4H-SiC(0001) with a single hydrogen atom chemisorbed on each first-layer Si atom, etch step (*C)3SiH + CH3(g) → (*C)3Si• + CH4(g) (CH3• taking H), 0.98 nm² slab model | HSE06-D3(BJ)//r2SCAN+rVV10 (remark: on the hexagonally stacked one of this polytype's two terraces) | computed gap of the thin slab with its surface states (before the step): 3.44 eV | highest occupied level of the slab (before the step, relative to vacuum): -6.51 eV | lowest unoccupied level of the slab (before the step, relative to vacuum): -3.07 eV | computed gap of the thin slab with its surface states (at the transition state): 2.13 eV | computed gap of the thin slab with its surface states (after the step, with any gaseous product gone): 2.21 eV | highest occupied level of the slab (after the step, with any gaseous product gone, relative to vacuum): -5.64 eV